Calculated properties

1. rhombohedral Ca₂Cu₂Te₃ (calcium copper telluride) (space group R3̄m): hybrid DFT (HSE06) magnetic moment 0.00 μB per atom
2. orthorhombic SrPrCuSe₃ (strontium praseodymium copper selenide) (space group Pnma): r2SCAN+rVV10 (remark: 4f moments left out) magnetic moment 0.00 μB per atom
3. triclinic Cu₃MgSi₄O₁₂ (space group P1̄): r2SCAN+U (remark: the magnetic order is undecided) magnetic moment 0.05 μB per atom
4. Li2TaO3 (space group Pmc21): DFT (r2SCAN) magnetic moment 0.00 μB per atom
5. monoclinic SrRu₂Te₅ (strontium ruthenium telluride) (space group P2₁/c): DFT (r2SCAN) magnetic moment 0.00 μB per atom
6. hexagonal strontium molybdate(IV) (space group P6₃/mmc): DFT (r2SCAN) magnetic moment 0.00 μB per atom
7. monoclinic La₃V₄O₁₂ (lanthanum vanadium oxide) (space group Pm): DFT (r2SCAN) magnetic moment 0.00 μB per atom
8. orthorhombic InTiIrO₅ (indium titanium iridium oxide) (space group P2₁2₁2₁): r2SCAN+U magnetic moment 0.00 μB per atom
9. rhombohedral Sc₂Mg₃Co₃ intermetallic (space group R3̄m): DFT (r2SCAN) magnetic moment 0.22 μB per atom
10. monoclinic BaLaTaO₅ (barium lanthanum tantalum oxide) (space group P2₁/c): DFT (r2SCAN) magnetic moment 0.00 μB per atom
11. YAu3O3 (space group C2/m): DFT (r2SCAN) magnetic moment 0.00 μB per atom
12. monoclinic zinc pyroarsenate (space group C2/m): DFT (r2SCAN) magnetic moment 0.00 μB per atom
13. monoclinic ZnHfRuO₆ (zinc hafnium ruthenium oxide) (space group P2₁/c): DFT (r2SCAN) (remark: the magnetic order is undecided) magnetic moment 0.00 μB per atom
14. orthorhombic FrPtTlSb₂ (francium platinum thallium antimonide) (space group Cmcm): DFT (r2SCAN) magnetic moment 0.00 μB per atom
15. orthorhombic LiZr₂Co₄Pd₂In₃ (space group Immm): DFT (r2SCAN) magnetic moment 0.00 μB per atom
16. cubic cesium borohydride (space group F4̄3m): DFT (r2SCAN) magnetic moment 0.00 μB per atom
17. Fe11O12 (space group P-1): r2SCAN+U magnetic moment 0.00 μB per atom
18. tetragonal Zr₅FeAu₂ intermetallic (space group I4/mcm): DFT (r2SCAN) magnetic moment 0.00 μB per atom
19. triclinic Cu₅RuO₄ (copper ruthenium oxide) (space group P1̄): DFT (r2SCAN) (remark: the magnetic order is undecided) magnetic moment 0.00 μB per atom
20. triclinic CaMgFeTe₃ (calcium magnesium iron telluride) (space group P1̄): DFT (r2SCAN) magnetic moment 0.00 μB per atom
21. rhombohedral Ga₅As₄P (space group R3m): r2SCAN+rVV10 magnetic moment 0.00 μB per atom
22. Fe3Bi (space group P63/mmc): DFT (r2SCAN) magnetic moment 2.06 μB per atom
23. tetragonal triuranium silicide (space group I4/mmm): DFT-PBEsol magnetic moment 0.00 μB per atom
24. monoclinic Cu₂Mg₂O₃ (copper magnesium oxide) (space group P2): DFT (r2SCAN) magnetic moment 0.00 μB per atom